Calculated properties

| Crystal | System | Method | Remark | Result |
|---|---|---|---|---|
| a-SiO2 with a surface OH coverage of 4.1 per nm² | reaction CCTBA → Co2(CO)5(C6H10)* + CO (CCTBA = dicobalt hexacarbonyl tert-butylacetylene), 1.45 nm² cell, gas at 10 Pa | transition-state theory on rev-vdW-DF2//r2SCAN+rVV10 | this method missed its lab check on sticking probabilities; an approximate top, which may be no true saddle; an unconfirmed saddle; one patch of a glass that a learned potential made; the saddle may be that of another motion; the slab has a lower form; with estimated vibrations | log10 of the site-normalised net rate (s⁻¹) at 150 °C, parallel reactions not considered -9.3; log10 of the site-normalised net rate (s⁻¹) at 250 °C, parallel reactions not considered -7.7; log10 of the site-normalised net rate (s⁻¹) at 350 °C, parallel reactions not considered -6.5; log10 of the site-normalised net rate (s⁻¹) at 450 °C, parallel reactions not considered -5.6 |
| model Ru native oxide: disordered RuO2 overlayer on Ru(0001), 3.8 OH per nm² | reaction C5H7O2* + H2 → Hacac + H* at a full inhibitor layer of acetylacetone (enol) (bound by Hacac + OH* → C5H7O2* + H2O; 2.5 per nm²), 1.57 nm² cell, gas at 10 Pa | transition-state theory on optB88-vdW//r2SCAN+rVV10 | r2SCAN+rVV10 missed its lab check on layers' densities and losses; its electronic state is in doubt; may be too slow, as its settled product isn't used; one patch of a glass that a learned potential made; the loss may only thin the layer | log10 of the site-normalised net rate (s⁻¹) at 150 °C, parallel reactions not considered -14.4; log10 of the site-normalised net rate (s⁻¹) at 250 °C, parallel reactions not considered -10.0; log10 of the site-normalised net rate (s⁻¹) at 350 °C, parallel reactions not considered -7.0; log10 of the site-normalised net rate (s⁻¹) at 450 °C, parallel reactions not considered -5.0 |
| Ge(100)-(2×1):H with one H per dimer atom | reaction Ge-H* + SiCl4 → Ge-Cl* + SiHCl3, 1.28 nm² cell, gas at 10 Pa | transition-state theory on HSE06-D3(BJ)//r2SCAN+rVV10 | r2SCAN+rVV10 missed its lab check on sticking probabilities | log10 of the site-normalised net rate (s⁻¹) at 150 °C, parallel reactions not considered -11.6; log10 of the site-normalised net rate (s⁻¹) at 250 °C, parallel reactions not considered -9.3; log10 of the site-normalised net rate (s⁻¹) at 350 °C, parallel reactions not considered -7.7; log10 of the site-normalised net rate (s⁻¹) at 450 °C, parallel reactions not considered -6.6 |
| clean TiN(100) | reaction MoO2Cl2 → MoO2Cl2* (between the inhibitors) at a full inhibitor layer of isopropanol (bound by iPrOH → C3H7O* + ½ H2; 5.0 per nm²), less one molecule per cell,, 1.78 nm² cell, gas at 10 Pa | transition-state theory on rev-vdW-DF2//r2SCAN+rVV10 | not checked against measurements; a lower path may exist; from a constrained structure, not a true saddle; the top may be a constrained point on the way into the layer; with estimated vibrations | log10 of the site-normalised net rate (s⁻¹) at 250 °C, parallel reactions not considered 4.2; log10 of the site-normalised net rate (s⁻¹) at 400 °C, parallel reactions not considered 3.8; log10 of the site-normalised net rate (s⁻¹) at 550 °C, parallel reactions not considered 3.2 |
| 4H-SiC(0001), with one H on each top Si atom | reaction Si-H* + MoCl5 → Si-MoCl4* + HCl, 0.98 nm² cell, gas at 10 Pa | transition-state theory on HSE06-D3(BJ)//r2SCAN+rVV10 | r2SCAN+rVV10 missed its lab check on sticking probabilities; from a constrained structure, not a true saddle; on the hexagonally stacked one of this polytype's two terraces; with estimated vibrations | log10 of the site-normalised net rate (s⁻¹) at 150 °C, parallel reactions not considered -12.7; log10 of the site-normalised net rate (s⁻¹) at 250 °C, parallel reactions not considered -10.4; log10 of the site-normalised net rate (s⁻¹) at 350 °C, parallel reactions not considered -8.8; log10 of the site-normalised net rate (s⁻¹) at 450 °C, parallel reactions not considered -7.7 |
| bare Cu(100) | reaction [C6H6N]* + Ru(EtCp)2 → EtCp* + [C6H6N]Ru(EtCp) (Ru(EtCp)2 = bis(ethylcyclopentadienyl)ruthenium) at a full inhibitor layer of aniline (bound by aniline → C6H6N* + ½ H2; 3.9 per nm²), 1.01 nm² cell, gas at 10 Pa | transition-state theory on r2SCAN+rVV10 | not checked against measurements; a higher saddle may lie on the way; a surface atom is drawn up, over an unknown barrier; an inhibitor lifts off the surface, over an unknown barrier; crowded by its periodic images; from a constrained structure, not a true saddle; the true top may be higher; with estimated vibrations | log10 of the site-normalised net rate (s⁻¹) at 150 °C, parallel reactions not considered -42.8; log10 of the site-normalised net rate (s⁻¹) at 250 °C, parallel reactions not considered -34.7; log10 of the site-normalised net rate (s⁻¹) at 350 °C, parallel reactions not considered -29.3 |
| hydroxylated wurtzite ZnO(0001) (5.6 bridging OH/nm²) | reaction Ru(tmm)(CO)3 → RuC7H6O3* (in which the surface's O-H bond parts; Ru(tmm)(CO)3 = tricarbonyl(trimethylenemethane)ruthenium) at a full inhibitor layer of (dimethylamino)trimethylsilane (bound by SiMe3(NMe2) + H* → SiC3H9* + C2H7N; 2.8 per nm²), less one molecule per cell,, 1.44 nm² cell, gas at 10 Pa | transition-state theory on rev-vdW-DF2//r2SCAN+rVV10 | not checked against measurements; other bonds change too; the polar slab has an unscreened field; the product can fall back, so it assumes a further step that takes 1 s; with estimated vibrations | log10 of the site-normalised net rate (s⁻¹) at 150 °C, parallel reactions not considered -5.5; log10 of the site-normalised net rate (s⁻¹) at 250 °C, parallel reactions not considered -7.4; log10 of the site-normalised net rate (s⁻¹) at 350 °C, parallel reactions not considered -8.6 |
| bare (0001) face of cobalt | reaction Mo(cht)(CO)3 → C10H7MoO3* + H* (by C-H scission; Mo(cht)(CO)3 = tricarbonyl(cycloheptatriene)molybdenum), 0.84 nm² cell, gas at 10 Pa | transition-state theory on optB88-vdW//r2SCAN+rVV10 | r2SCAN+rVV10 missed its lab check on sticking probabilities; a higher saddle may lie on the way; a lower path may exist; assumes that the H is carried off; crowded by its periodic images; other bonds change too; with estimated vibrations | log10 of the site-normalised net rate (s⁻¹) at 150 °C, parallel reactions not considered 1.0; log10 of the site-normalised net rate (s⁻¹) at 250 °C, parallel reactions not considered 3.3; log10 of the site-normalised net rate (s⁻¹) at 350 °C, parallel reactions not considered 4.0; log10 of the site-normalised net rate (s⁻¹) at 450 °C, parallel reactions not considered 4.1 |